Simulation summary

* Al$_2$SiO$_5$ (I4$_1$/amd): r²SCAN ρ$_{calc}$ 3.39 g cm⁻³, decomposition energy ΔE$_d$ (compound minus competing phases) 16 meV per atom, atomization energy per atom 6.44 eV/atom; vs experiment: Al2SiO5 (andalusite, Pnnm): density 3.15 g/cm³ (printed as specific gravity)
* BiNd$_2$O$_2$ (I4/mmm): r²SCAN ρ$_{calc}$ 7.83 g cm⁻³, decomposition energy ΔE$_d$ (compound minus competing phases) -89 meV per atom, DOS at E$_F$ 0.14 per eV per atom